Ba₄MgTe₅ (space group R3̄m) was studied in HSE06 (remark: doubtful: it includes the strain energy of another functional's geometry), where its formation energy equals -1.78 eV/atom. Within r2SCAN, Ti3NbMoAl (space group I4/mmm) is found to have a formation energy of -0.17 eV/atom. Rh₄Ga₃Ge (space group P4/mmm) was studied in SevenNet-l3i5 (machine-learned potential), where its formation energy equals -0.60 eV/atom. MgCaZn3Se5 (space group Imm2) was studied in SevenNet-l3i5 (machine-learned potential), where its formation energy equals -1.00 eV/atom. MgMoRuIr (space group F-43m) was studied in TPSS, where its formation energy equals -0.05 eV/atom. LaTaPO (space group P4/nmm) was studied in PBEsol, where its formation energy equals -1.99 eV/atom. Within r2SCAN, Pb2CdSeTe2 (space group Imm2) is found to have a formation energy of -0.51 eV/atom. Zr₂TiC₃ (space group I4/mmm) was studied in PET-OMat-S (machine-learned potential), where its formation energy equals -0.83 eV/atom. Within TM, AlGaTe5 (space group I-4) is found to have a formation energy of -0.28 eV/atom. HgZnSTe (space group I2₁2₁2₁) was studied in PET-MAD-S 1.6+D3(BJ) (machine-learned potential), where its formation energy equals -0.49 eV/atom. ZnIn3AsTe4 (space group P1) was studied in PBEsol, where its formation energy equals -0.29 eV/atom. Within r2SCAN, CsRb₅OTe₂ (space group Cm) is found to have a formation energy of -1.20 eV/atom.